Calculated properties

DFT-PBEsol predicts that Cs₂MoCl₄Br₂ (I4/mmm, tetragonal) has a near-Fermi-level density of states (DOS, window half-width ≈ 0.2 eV) of 0.704 states/eV per atom, an electron spin polarization in an energy window around EF of 100 %, a G_Hill of 5.79 GPa, an E_VRH of 14.90 GPa, a C11 of 21.96 GPa and a C12 of 6.04 GPa.